First-principles data

GGA-PBEsol predicts that Al2PSbO8 (Cmmm, No. 65) has a bulk modulus K of 232 GPa. SevenNet-l3i5 (machine-learned potential) gives LaCuGa (C2/m, No. 12) a bulk modulus K of 49 GPa. SevenNet-l3i5 (machine-learned potential) predicts that B2CS (I-42d, No. 122) has a bulk modulus K of 198 GPa. PET-MAD-S 1.6+D3(BJ) (machine-learned potential) predicts that HgCd5S4Te2 (R3, No. 146) has a bulk modulus K of 51 GPa. GGA-PBEsol predicts that SrAl2As2 (P63/mmc, No. 194) has a bulk modulus K of 59 GPa. GGA-PBEsol predicts that In7P4Sb3 (R3m) has a bulk modulus K of 53 GPa. HSE predicts that BaLaTe2 (R-3m) has a bulk modulus K of 43 GPa. PET-MAD-S 1.6 (machine-learned potential) predicts that Ba3Sr3AsP2Br3 (Cm, No. 8) has a bulk modulus K of 28 GPa. r²SCAN predicts that BeCdGe2P4 (I-4, No. 82) has a bulk modulus K of 82 GPa. PET-MAD-S 1.6 (machine-learned potential) gives Ga3AlNP3 (Pmm2, No. 25) a bulk modulus K of 99 GPa. PBEsol+D3(BJ) gives AlGaSnI6 (R3, No. 146) a bulk modulus K of 22 GPa. GGA-PBEsol gives SrB2SiS6 (P1, No. 1) a bulk modulus K of 50 GPa. Stillinger-Weber (force field) predicts that HgCd3STe3 (Amm2, No. 38) has a bulk modulus K of 47 GPa. PET-OMat-S (machine-learned potential) predicts that Sr2HgP2 (I4/mmm, No. 139) has a bulk modulus K of 34 GPa. HSE predicts that SrOsIrSe6 (P312) has a bulk modulus K of 85 GPa. HSE gives CoCu7 (Fm-3m) (remark: not the ground state; doubtful) a bulk modulus K of 127 GPa.